Calculated properties

Crystal & Symmetry & Case & Theory & Remark & Result \\
\hline
orthorhombic GaInS$_3$ & Cmc2$_1$, orthorhombic & (010) in-plane biaxial strain of +1.5%, no out-of-plane cell relaxation & r2SCAN+D3(BJ) & without LO-TO splitting & highest optical phonon frequency at Γ 381 1/cm \\
cubic BiSnBa$_2$O$_6$ & Fm$\bar{3}$m, cubic & - & DFT (PBEsol) & - & formation energy from the elements -2.11 eV per atom \\
tetragonal Zn$_3$Au$_4$Hf & P4/mmm, tetragonal & - & r2SCAN meta-GGA & - & formation energy from the elements -0.30 eV per atom \\
trigonal Y$_2$CaTe$_3$ & P$\bar{3}$m1, trigonal & - & HSE06 hybrid DFT & without LO-TO splitting & highest optical phonon frequency at Γ 185 1/cm \\
trigonal NbTaSi$_2$C$_4$ & P3m1, trigonal & -4.5% (10$\bar{1}$0) biaxial strain & DFT-LDA & - & strain energy E$_s$ 71.02 meV/atom; average in-plane stress (tensile positive) -22.02 GPa \\
hexagonal CuNi$_2$Ru & P$\bar{6}$m2, hexagonal & - & HISS & - & calculated band gap 0.00 eV \\
TiSe2 & Pbcn & - & GFN1-xTB (tight binding) & doubtful: it relaxed to a cell whose proportions differ from the given one's by over 8%; without LO-TO splitting & highest optical phonon frequency at Γ 260 1/cm \\
tetragonal Rb$_4$SeTe & P4/mmm, tetragonal & - & mBJ & - & electron band mass 0.43 mₑ \\
monoclinic Be$_2$Si$_2$PSb$_3$ & C2, monoclinic & - & DFT (PBEsol) & - & formation energy from the elements 0.00 eV per atom \\
tetragonal Cd$_5$S$_3$Te$_2$ & I$\bar{4}$m2, tetragonal & uniaxial [001] strain of -2.25% & PET-OMAD-S+D3(BJ) (machine-learned potential) & - & strain energy E$_s$ 0.736 meV/atom; σ$_{uniaxial}$ (tensile > 0) -0.362 GPa \\
orthorhombic AlY$_2$N$_3$ & Immm, orthorhombic & - & HISS & - & calculated band gap 2.19 eV \\
LaHTeS & Pm & - & DFT (PBEsol) & - & static relative permittivity 14.4 \\
cubic InZnBa$_2$ & Fm$\bar{3}$m, cubic & - & PET-OMAD-S (machine-learned potential) & - & formation energy from the elements -0.26 eV per atom \\
tetragonal Al$_2$AuZr & P4/mmm, tetragonal & - & HSE06 hybrid DFT & - & average volume per atom 17.4 A^3/atom \\
triclinic Au$_4$Mg$_2$Se$_3$S$_5$ & P1, triclinic & - & DFT (PBEsol) & - & bulk modulus B 65 GPa \\
K3F2Br & Immm & - & SevenNet-0 (machine-learned potential) & - & average volume per atom 26.5 A^3/atom \\